Computed values

## SrBiInCl₆ (space group P3̄1c)
r²SCAN+rVV10 results
field gradient Vzz (Cl): 8.79 ×10²¹ V/m²
field gradient's asymmetry (Cl): 0.49
quadrupole coupling size (Cl): 17.4 MHz
highest NQR line (Cl): 9.03 MHz

## C₁₂H₁₀Cl₂N₂Zn (space group P1̄)
r²SCAN+rVV10 results
mean Bader basin volume (N): 13.2 Å³
mean Bader basin volume (H): 6.3 Å³
mean Bader basin volume (Zn): 12.2 Å³
mean Bader basin volume (C): 10.4 Å³
mean Bader basin volume (Cl): 34.3 Å³

## Ba5Bi5O13 (space group C2)
DFT (r2SCAN) results
nearest neighbours (Bi–O): 2.04 Å
nearest neighbours (Ba–O): 2.64 Å

## Sr2Pd3AuSn4 (space group P-4m2)
DFT (r2SCAN) results
electrons per atom (filled shells, Sn 5p): 3.0
band centre from the Fermi level (filled shells, Sn 5p): -2.79 eV